DFT results

compound  space group  method  result
Ag4PuF10  I4/m, tetragonal  HSE06  calculated minimum direct band gap 0.43 eV
NaLaCu2F8  I422, tetragonal  HSE06  calculated minimum direct band gap 5.61 eV
PtP2  Pnnm, orthorhombic  HSE06  calculated minimum direct band gap 1.69 eV; calculated E_g^SOC 0.50 eV; calculated minimum vertical band gap in the presence of SOC 1.65 eV
Mg2MnWO6  R3, rhombohedral  HSE06  calculated minimum direct band gap 3.29 eV; calculated E_g^SOC 3.13 eV
CaMg4V3O12  Cc  HSE06  calculated minimum direct band gap 2.73 eV
cubic perovskite PbZrO3  -  HSE06  calculated minimum direct band gap 3.48 eV; calculated E_g^SOC 3.10 eV; calculated minimum vertical band gap in the presence of SOC 3.10 eV
NbAsO4  Pna21, orthorhombic  HSE06  calculated minimum direct band gap 4.20 eV; calculated E_g^SOC 4.14 eV
CdZnMnTe3  Imm2, orthorhombic  HSE06  calculated minimum direct band gap 2.29 eV; calculated E_g^SOC 2.09 eV
PtRuO4  I41md, tetragonal  HSE06  calculated minimum direct band gap 1.91 eV
Cs3Mg2Br5Cl2  I4/mmm, tetragonal  HSE06  calculated minimum direct band gap 4.89 eV; calculated E_g^SOC 4.54 eV
Rb3Sc3USe8  R-3m, rhombohedral  r2SCAN+rVV10  calculated minimum direct band gap 0.66 eV; calculated E_g^SOC 0.30 eV
CaAgScS3  Cmcm, orthorhombic  HSE06  calculated minimum direct band gap 2.38 eV; calculated E_g^SOC 2.23 eV
C6H9Cl3N2O5Sn  P-1  r2SCAN+rVV10  calculated minimum direct band gap 3.26 eV; calculated E_g^SOC 3.27 eV
NaMn2MoF8  Cmmm, orthorhombic  HSE06  calculated minimum direct band gap 4.67 eV
LiCaSb  Pnma, orthorhombic  HSE06  calculated minimum direct band gap 1.22 eV; calculated E_g^SOC 1.06 eV; calculated minimum vertical band gap in the presence of SOC 1.06 eV
Zn3BeO4  I-42m  HSE06  calculated minimum direct band gap 3.39 eV; calculated E_g^SOC 3.37 eV